Simulation summary

crystal; case; functional; mean length of its Ge–O bonds with the surface prior to the kick [Å]; interatomic distance in the O–Ge bond to the surface before momentum transfer [Å]; intragroup Ge-O bond length before the kick [Å]; group Bader charge q_Bader before recoil [e]; avg. Bader charge (bonded O neighbors, pre-kick) [e]
initially bare Ge(100), with buckled dimers (p(2×2)), then modified (added O: 18.8 per nm²); recoil ejection of GeO from the surface, kick along the outward normal to the group GeO as a whole with ligands that it shared with its neighbours, which has 3 Ge-O and 1 O-Ge bonds to the surface and whose Ge lies 1.11 Å below the highest atom, 1.28 nm² cell at 0 K; r2SCAN meta-GGA; 1.78; 1.83; 1.74; 1.13; -1.17